First-principles data

a single Ti adatom on bare CoSi2(111), ending in a Si-Co-Si trilayer was studied in transition-state theory on rev-vdW-DF2 with r2SCAN+rVV10's prefactor (remark: the same calculation in r2SCAN+rVV10 missed its lab check on barriers), where its Γ_hop per path in the easiest direction at 25 °C equals 8.1e-14 s⁻¹, its Γ_hop per path in the easiest direction at 100 °C equals 1.3e-08 s⁻¹, its Γ_hop per path in the easiest direction at 250 °C equals 0.012 s⁻¹ and its Γ_hop per path in the easiest direction at 400 °C equals 23 s⁻¹.